Computed values

crystal, system, functional, remark, result
Re_2 cluster on the clean GaN(101̄0) surface, lowest-energy 3D or upright configuration, r²SCAN+rVV10, -, shortest Re-Re distance within the cluster 2.16 Å; shortest distance to a surface N atom 2.12 Å; net Bader charge on the cluster 0.50 e; net Hirshfeld spin moment on the cluster 1.9 μB; adhesion energy against the free cluster frozen in this shape (positive if bound) 4.63 eV
Re_4/θ-TaN(0001) with 1 ML NH occupying the next N sites, lowest in energy among the flat-lying isomers, DFT-PBEsol, a lower flat form between the capping groups may have been missed; an idealized termination, shortest Re-Re distance within the cluster 2.23 Å; shortest distance to a surface H atom 2.48 Å; net Bader charge on the cluster -0.06 e; net Hirshfeld spin moment on the cluster 0.0 μB; adhesion energy against the free cluster frozen in this shape (positive if bound) 0.77 eV
"rhenium cluster containing 6 atoms on alpha-cristobalite SiO₂(101), single silanol density 4.9 per nm²", lowest in energy among the flat-lying isomers, r²SCAN+rVV10, may include a change of the surface itself, shortest Re-Re distance within the cluster 2.24 Å; shortest distance to a surface O atom 2.12 Å; net Bader charge on the cluster 0.35 e; net Hirshfeld spin moment on the cluster 1.8 μB; adhesion energy against the free cluster frozen in this shape (positive if bound) 3.07 eV